Computed values

When an AlxGa1−xN (x = 0.6875)/gallium nitride heterostructure, strained to AlN (0001) is calculated with HSE06 + spin-orbit coupling, the band offset CBM(second layer) − CBM(first layer) is -0.865 eV, the theoretical band gap Eg of the first layer is 4.797 eV and the theoretical band gap Eg of the second layer is 3.325 eV.
When an AlxGa1−xP (x = 0.8125)/Al0.3125Ga0.6875As0.0625P0.9375 heterostructure, strained to GaP (001) is calculated with HSE06 + spin-orbit coupling, the band offset CBM(second layer) − CBM(first layer) is 0.302 eV, the band offset VBM(first layer) − VBM(second layer) is -0.360 eV, the theoretical band gap Eg of the first layer is 2.208 eV and the theoretical band gap Eg of the second layer is 2.150 eV.
We ran HSE06 + spin-orbit coupling on InAs/In0.9375Al0.0625As0.5P0.5 on InAs(001) and found that its band offset CBM(second layer) − CBM(first layer) is 0.302 eV, its band offset VBM(first layer) − VBM(second layer) is 0.137 eV, its theoretical band gap Eg of the first layer is 0.300 eV and its theoretical band gap Eg of the second layer is 0.739 eV.
When an aluminum phosphide/In0.25Al0.6875Ga0.0625P heterostructure, strained to GaP (001) is calculated with HSE06 + spin-orbit coupling, the band offset CBM(second layer) − CBM(first layer) is 0.117 eV, the band offset VBM(first layer) − VBM(second layer) is -0.295 eV, the theoretical band gap Eg of the first layer is 2.204 eV and the theoretical band gap Eg of the second layer is 2.026 eV.
When a GaAs1−xPx (x = 0.375)/InxAl1−xP (x = 0.75) heterostructure, strained to GaAs (001) is calculated with HSE06 + spin-orbit coupling, the band offset CBM(second layer) − CBM(first layer) is 0.007 eV, the band offset VBM(first layer) − VBM(second layer) is 0.390 eV, the theoretical band gap Eg of the first layer is 1.605 eV and the theoretical band gap Eg of the second layer is 2.002 eV.
When ZnS0.5625Te0.4375/Hg0.5Zn0.5S on GaAs(001) is calculated with HSE06 + spin-orbit coupling, the band offset CBM(second layer) − CBM(first layer) is -1.351 eV, the band offset VBM(first layer) − VBM(second layer) is 0.728 eV, the theoretical band gap Eg of the first layer is 2.200 eV and the theoretical band gap Eg of the second layer is 1.577 eV.
When an aluminum nitride/In0.0625Al0.75Ga0.1875N heterostructure, strained to AlN (0001) is calculated with HSE06 + spin-orbit coupling, the band offset CBM(second layer) − CBM(first layer) is -0.759 eV, the theoretical band gap Eg of the first layer is 5.636 eV and the theoretical band gap Eg of the second layer is 4.446 eV.
When a β-(AlxGa1−x)2O3 (x = 0.625)/β-(AlxGa1−x)2O3 (x = 0.125) heterostructure, strained to β-Al0.5Ga1.5O3 (−201) is calculated with a dielectric-dependent hybrid + spin-orbit coupling, the band offset CBM(second layer) − CBM(first layer) is -0.882 eV, the theoretical band gap Eg of the first layer is 6.515 eV and the theoretical band gap Eg of the second layer is 5.361 eV.